{"formula": "clean Si(001)-2×1", "case": "band of the wag of PH2 bonded to Si (one mode per cell) at the reacting site after the step PH3(g) → PH2* + H* (at the two atoms of one dimer (bare Si and bare C)), 2.4 nm² cell", "xc": "DFT (PBEsol)", "remark": "the product may have lower forms", "harmonic vibrational frequency [cm^-1]": 611}
{"formula": "alpha-quartz SiO2", "sg": "P3221", "case": "C on Si's site next to C on Si's site, charge +1, C1 symmetry, local vibrational mode: the 3rd highest of 5", "xc": "DFT (r2SCAN)", "remark": "its lab check passed, but had no case like this", "harmonic frequency [cm^-1]": 1498, "ω_harm (both defect ¹²C → ¹³C) [cm^-1]": 1460}